DFT results

| Formula | Symmetry | System | Functional | Remark | Substitution energy [eV] |
|---|---|---|---|---|---|
| ZrTiTe4 | P2/m | Fe substituting for Ti, 1 in 4 | DFT-r2SCAN | doubtful: it includes the strain energy of another functional's geometry | 2.81 |
| L12 Fe3Pt | Pm-3m | Sn substituting for Fe, 1 in 24 | DFT-PBEsol | - | -0.31 |
| Zn2PBr | P-4m2 | Se substituting for Br, 1 in 8 | PBEsol+D3 | doubtful: it includes the strain energy of another functional's geometry | 1.13 |
| Hf2CSe | R3m | Mo-on-Hf substitution (Mo(Hf)) (site 1 of 2), 1/14 substitution | DFT-r2SCAN | - | 2.88 |
| ScPdIn5 | P4/mmm | Ta-on-Sc substitution (Ta(Sc)), 1/4 substitution | DFT-HSE06 | - | 3.01 |
| La2Sc3 | R-3m | Lu-on-Sc substitution (Lu(Sc)) (next to 3 La and 9 Sc), 1/21 substitution | DFT-PBEsol | - | -0.03 |
| Cu2CdGeSe3Te | Cm | P-on-Te substitution (P(Te)), 1/4 substitution | DFT-HSE06 | doubtful: it includes the strain energy of another functional's geometry | 1.20 |
| L1₂-ordered Pt3Ag | - | Fe-on-Pt substitution (Fe(Pt)), 1/24 substitution | MACE-MPA-0 (machine-learned potential) | - | -0.42 |
| CdB2GeO6 | R-3 | In-on-B substitution (In(B)), 1/8 substitution | PET-OMat-S (machine-learned potential) | - | 4.59 |
| Ca5Al4 | C2/m | Cd-on-Al substitution (Cd(Al)) (next to 1 Al), 1/16 substitution | DFT-r2SCAN | - | -0.12 |
| Sc4Ge2Sb | I-42d | As-on-Sb substitution (As(Sb)), 1/4 substitution | PET-OMat-S (machine-learned potential) | - | -0.76 |
| stannite-type Cu2HgSnTe4 | - | Ni-on-Hg substitution (Ni(Hg)), 1/4 substitution | BEEF-vdW | doubtful: it includes the strain energy of another functional's geometry | 0.30 |